Calculated properties

ωB97M-V//ωB97X-D3(BJ) run on dissociation of Nb(O)H2 into Nb(O)H and H in the gas phase (remark: not checked against measurements) finished: 0 K bond dissociation energy = 2.91 eV
CCSD(T)//ωB97X-D3(BJ) run on dissociation of ZrOI2 into ZrI2 and O in the gas phase (remark: not checked against measurements) finished: 0 K bond dissociation energy = 7.75 eV
r2SCAN-D4//ωB97X-D3(BJ) run on vapor-phase Pt(CO)2(PF3) splitting into neutral Pt(CO)2 and PF3 fragments (remark: not checked against measurements) finished: 0 K bond dissociation energy = 1.21 eV
PBE0-D3(BJ)//ωB97X-D3(BJ) run on the gas-phase dissociation Cu(acac)(PF3) → Cu(acac) + PF3, acac: acetylacetonato (remark: not checked against measurements) finished: 0 K bond dissociation energy = 1.48 eV